Compound  Space group  Case  Theory  Remark  Formation energy from the elements [eV/atom]  experiment
WReSeS3  -  sheet  r2SCAN meta-GGA  -  -0.55  -
ordered Cs$_{0.5}$Rb$_{1.5}$AgP$_{0.5}$As$_{0.5}$  Pm  -  DFT (PBEsol)  -  -0.33  -
In$_2$GaS$_4$  P2$_1$/m  -  DFT-LDA  doubtful: it includes the strain energy of another functional's geometry  -0.68  -
KMnCl3  P21/m  -  r2SCAN meta-GGA  not the ground state  -1.86  KMnCl3 (phase not stated): formation enthalpy = -223.4 kcal/mol (298 K, solution calorimetry)
Cu$_8$Sn  I4/mmm  -  r2SCAN+D3(BJ)  -  0.03  -
RhAg$_8$  I4/mmm  -  PET-OMat-S (machine-learned potential)  -  0.07  -
Y$_4$Co$_4$Ga  C2/m  -  MACE-MPA-0 (machine-learned potential)  -  -0.31  -
Ti$_2$CoPd  P4/mmm  -  DFT (PBEsol)  -  -0.48  -
Hf$_4$Zr$_2$MnZn$_5$  Cm  -  r2SCAN+rVV10  doubtful: it includes the strain energy of another functional's geometry  -0.24  -
SrMgBiI  R-3m  -  SCAN  doubtful: it includes the strain energy of another functional's geometry  -1.21  -
ordered MnCoSi$_{0.25}$Ge$_{0.75}$  Pm  -  PET-OMat-S (machine-learned potential)  -  -0.28  -
ordered Hf$_{2.5}$Ti$_{0.5}$Ni$_2$Zn  I4/mmm  -  GAM  doubtful: it includes the strain energy of another functional's geometry  -0.21  -
Nb$_2$CuAl$_3$  P6$_3$/mmc  -  OFR2  -  -0.44  -
CdZn3Se2Te2  Amm2  -  HSE06 hybrid DFT  -  -0.70  -
MoReS4  Pm  sheet, 1 layer  r2SCAN+D3(BJ)-ATM  -  -0.72  -
Zr$_3$ScIr$_6$In$_4$  Pm  -  DFT (PBEsol)  -  -0.60  -